DFT results

Calculations on CoYGe (Pnma, No. 62) with DFT (PBEsol) yield a modulus of rigidity (G) of 60 GPa and an elastic modulus of 155 GPa.
Calculations on In9B (P-1, No. 2) with DFT (r2SCAN) yield a magnetic moment per atom of 0.00 Bohr magnetons per atom.
With DFT (r2SCAN), we obtain for BaRuI6 (P-1) a density of 5.39 g cm⁻³, an energy relative to competing phases of 95 meV atom⁻¹, an E_coh per atom of 2.75 eV per atom and a N(EF) of 0.28 per eV per atom.
Calculations on MgBa2C6O6N6 (R-3, No. 148) with hybrid DFT (HSE06) yield a calculated energy gap of 5.69 eV.
With PBEsol+DMFT at 600 K with U = 4.2 eV and a fixed double counting, paramagnetic, we obtain for Pd5V (I41/amd, No. 141) (u: 4.2, double counting: fixed, bands: pbesol, kelvin: 600) a PM-state E_gap (DMFT) of 0.0 eV, an effective mass enhancement from dynamical mean-field theory of 1.59, a linear specific-heat coefficient γ (DMFT, per f.u.) of 27.2 mJ/(mol K²), a maximum single-axis long-lived local moment of the paramagnetic phase from DMFT of 1.02 Bohr magnetons and a maximum root-mean-square z component of the instantaneous local moment in DMFT of 2.13 Bohr magnetons.
With DFT (r2SCAN), we obtain for Hf3O4 (P2/m, No. 10) a density of 10.20 g cm⁻³, an energy relative to competing phases of 80 meV atom⁻¹, an E_coh per atom of 7.54 eV per atom and a N(EF) of 0.11 per eV per atom.
Calculations on VHf2Mg2N5 (C2/m, No. 12) with DFT (r2SCAN) yield a mean atomic volume of 10.7 Å³/atom.
With HSE06 with spin-orbit coupling, we obtain for Pt5Ta3Sb5 (C2, No. 5) a minimum direct gap minus fundamental gap from HSE06 with spin-orbit coupling of 0.38 eV and a SOC-induced band gap narrowing (HSE06) of -0.01 eV.